First-principles data

According to DFT-r2SCAN, a neutral Al antisite on the Cu site (next to 4 Al, 6 Cu and 2 Ni) in NiCu5Al2 (P4/mmm) (32-site supercell, all Δμ = 0 relative to the elemental phases) has an E_form of -0.54 eV.
According to PET-MAD-S 1.6 (machine-learned potential), a neutral vacancy on the La sublattice in La4Si3 (I-43d) (28-atom supercell, La-rich conditions) has an E_form of 3.48 eV.
According to r²SCAN+D3(BJ), a neutral Se self-interstitial in Pt5SSe9 (P3m1) (45-site supercell, all Δμ = 0 relative to the elemental phases) (remark: doubtful: the cell, or its vacuum, may be too small for this result) has an E_form of 1.71 eV.
According to DFT-PBEsol, a neutral Sb antisite on the Ni site (site 4 of 4) in Ni9Si2Sb (P4/mmm) (48-site supercell, all Δμ = 0 relative to the elemental phases) has an E_form of 3.00 eV.
At the GAM level, a neutral In vacancy (site 1 of 2) in Pd12In3Sn (P4/mmm) (32-atom cell, from the pure elements) (remark: doubtful: it includes the strain energy of another functional's geometry) shows an E_form of 3.20 eV.
According to DFT-HSE06, a neutral vacancy on the Mo sublattice in Zr2WMoC4 (P2/m) (32-site supercell, all Δμ = 0 relative to the elemental phases) (remark: doubtful: it includes the strain energy of another functional's geometry) has an E_form of 4.81 eV.
At the rVV10 level, a neutral Li interstitial defect in bismuth sulfide bromide (P2_1/m) (24-site supercell, all Δμ = 0 relative to the elemental phases) shows an E_form of -1.28 eV.
At the mBEEF level, a neutral H interstitial defect in tetragonal germanium phosphide (32-atom supercell, P-rich conditions) (remark: doubtful: it includes the strain energy of another functional's geometry) shows an E_form of 0.77 eV.
At the DFT-PBEsol level, a neutral vacancy on the Si sublattice (site 2 of 3) in Zr2Pt3PdSi4 (P-4m2) (40-site supercell, all Δμ = 0 relative to the elemental phases) shows an E_form of 1.89 eV.
At the r²SCAN+SOC level, a neutral Au self-interstitial in Ca2AuZn4Si3 (P-4m2) (30-site supercell, all Δμ = 0 relative to the elemental phases) (remark: doubtful: it includes the strain energy of another functional's geometry) shows an E_form of 1.22 eV.
At the DFT-r2SCAN level, a neutral vacancy on the Ni sublattice in SrMoNiP2 (I-4m2) (25-site supercell, all Δμ = 0 relative to the elemental phases) shows an E_form of 1.49 eV.
According to DFT-HSE06, a neutral vacancy on the Sn sublattice in TaSn2 (P3_112) (27-atom supercell, Ta-rich conditions) (remark: doubtful: it includes the strain energy of another functional's geometry) has an E_form of 1.09 eV.
At the DFT-r2SCAN level, a neutral vacancy on the Sn sublattice in Ti3SnN (Cmcm) (30-site supercell, all Δμ = 0 relative to the elemental phases) shows an E_form of 2.80 eV.
According to r²SCAN+SOC, a neutral vacancy on the Ga sublattice (6-fold site) in In3Ga3S8 (Imm2) (28-site supercell, all Δμ = 0 relative to the elemental phases) (remark: doubtful: it includes the strain energy of another functional's geometry) has an E_form of -0.45 eV.
According to BLYP, a neutral vacancy on the N sublattice (next to 3 Mg and 3 Mo) in MgZnMo2N4 (P-3m1) (32-site supercell, all Δμ = 0 relative to the elemental phases) (remark: doubtful: it includes the strain energy of another functional's geometry) has an E_form of 3.51 eV.
According to DFT-r2SCAN, a neutral Cd-on-Zn antisite (next to 1 S and 3 Se) in CdZn3S3Se (P3m1) (32-atom cell, from the pure elements) has an E_form of 0.56 eV.